According to r2SCAN+U, V3O2F6 [P-1] has an electron band mass of 2.60 m_e.

At the DFT (r2SCAN) level, Y2Pd6Ge [P-3m1] shows a first-neighbor distance r(Pd–Ge) of 2.45 angstrom and a first-neighbor distance r(Y–Pd) of 2.94 angstrom.

According to DFT (r2SCAN), ZrNiZn11 [C2/m] has a Zr-site V_zz of -2.61 ×10²¹ V/m², a η_Q(Zr) of 0.09, a magnitude of the Zr quadrupole coupling constant of 11.1 MHz, a highest-frequency Zr NQR line of 3.33 MHz, a Ni-site V_zz of 1.43 ×10²¹ V/m² and a η_Q(Ni) of 0.08.

According to DFT (r2SCAN), Er2Rh3Ge5 [C2/c] has a bare plasma frequency ω_pl of 2.33 eV, a Fermi velocity v_F (rms) of 2.85 ×10⁵ m/s, a λ × ρ_0 of 29.3 ×10⁻¹⁶ Ω m², an ω_p,min of 2.11 eV, a largest principal plasma frequency of 2.57 eV and a resistivity scaling figure of merit ρλ for the best axis of 22.6 ×10⁻¹⁶ Ω m².